Computed values

At the r²SCAN level, tetragonal Sn5GeSi2 (I-42m) (remark: doubtful: the gap is so narrow that the bands may be crossed or inverted) shows a theoretical band gap of 0.13 eV. At the PET-MAD-S 1.6 (machine-learned potential) level, tetragonal TaZrCN (P4/mmm) shows an average volume per atom of 11.7 A^3/atom.